Computed values

According to r2SCAN+rVV10, orthorhombic In$_3$PAsSb in #44 (remark: doubtful: it includes the strain energy of another functional's geometry) has a heat of formation of -0.26 eV per atom.
At the PET-OMat-S (machine-learned potential) level, orthorhombic Sr$_2$Tl$_2$NP in #47 shows a heat of formation of -0.08 eV per atom.
At the DFT-PBEsol level, triclinic SnC$_8$Si in #1 (ordered, space group P1, 80% unlike pairs) shows a heat of formation of 0.76 eV per atom.
At the PBE+D3(BJ) level, monoclinic SnZnO$_2$ in #11 shows a heat of formation of -1.22 eV per atom.
Experimentally, CdCl2 (R-3m) has a formation enthalpy of -391.5 kJ/mol (298 K). According to PET-MAD-S 1.6 (machine-learned potential), CdCl2 in Pnnm has a heat of formation of -1.35 eV per atom.
According to DFT-PBEsol, hexagonal LaMgGa in #187 has a heat of formation of -0.37 eV per atom.
Experimentally, YI3 (R-3) has a formation enthalpy of -147.4 kcal/mol (298 K). According to PBE+D3(BJ), trigonal yttrium triiodide (YI$_3$) in #162 has a heat of formation of -1.76 eV per atom.
According to DFT-r2SCAN, rhombohedral Bi$_2$RuFeO$_6$ in #146 (remark: doubtful: it includes the strain energy of another functional's geometry) has a heat of formation of -1.27 eV per atom.
At the AM05 level, BaNi2GeSn in I4mm (remark: doubtful: it includes the strain energy of another functional's geometry) shows a heat of formation of -0.40 eV per atom.
According to WC, hexagonal TaWCo$_4$ in #187 (remark: doubtful: it includes the strain energy of another functional's geometry) has a heat of formation of -0.12 eV per atom.
At the DFT-PBEsol level, FeReS4 in P2/m shows a heat of formation of -0.53 eV per atom.
At the PET-MAD-S 1.6 (machine-learned potential) level, Ge9Si7 in Pm shows a heat of formation of 0.01 eV per atom.